First-principles data

hexagonal Hf$_6$AlAs$_2$ (10$\bar{1}$0) (P$\bar{6}$2m), 18.8 Å thick film by DFT-r2SCAN -> surface energy 1.82 J/m²
orthorhombic MgCdZn$_3$Te$_5$ (100) (Imm2), 8.8 Å thick film by DFT-PBEsol -> surface energy 0.31 J/m²
monoclinic PbSn$_5$Te$_6$ (010) (C2/m), 6.7 Å thick film by HSEsol (remark: doubtful: it includes the strain energy of another functional's geometry) -> surface energy 0.53 J/m²
monoclinic Ag$_2$SiSe$_3$ (010) (P2$_1$/c), 10.3 Å thick film by PET-OMat-S (machine-learned potential) -> surface energy 0.17 J/m²
Ti4CoSn (P4/mcc), (101) surface, 6.0 Å film by DFT (LDA) (remark: doubtful: it includes the strain energy of another functional's geometry) -> surface energy 1.74 J/m²
monoclinic Na$_5$GaGe$_2$ (001) (P2$_1$/m), 8.1 Å thick film by PET-OMat-S (machine-learned potential) -> surface energy 0.24 J/m²
Ca3Ni4In4 (I-43m), (001) surface, 11.5 Å film by DFT-HSE06 (remark: doubtful: it includes the strain energy of another functional's geometry) -> surface energy 1.10 J/m²
monoclinic Ga$_2$AlAs$_3$ (100) (C2), 12.0 Å thick film by DFT-PBEsol -> surface energy 0.77 J/m²
monoclinic KGaSe$_2$ (001) (C2/c), 5.4 Å thick film by DFT-PBEsol -> surface energy 0.33 J/m²
tetragonal IrRh$_2$Pt (110) (P4/mmm), 7.6 Å thick film by DFT (LDA) (remark: doubtful: it includes the strain energy of another functional's geometry) -> surface energy 3.30 J/m²
Sc3Ru3Ge2Si (P-62m), (10-10) surface, 12.0 Å film by DFT-HSE06 (remark: doubtful: it includes the strain energy of another functional's geometry) -> surface energy 2.16 J/m²
Zr5Ga3 (I4/mcm), (101) surface, 11.9 Å film by DFT-r2SCAN -> surface energy 1.74 J/m²